First-principles data

Formula  Symmetry  Case  Theory  Strain energy per atom [meV per atom]  Stress along the uniaxial loading direction (positive for tension) [GPa]
antimony telluride  #62  uniaxially strained by +2.4% along [001], zero transverse strain  PBE+D3(BJ)  2.997  1.248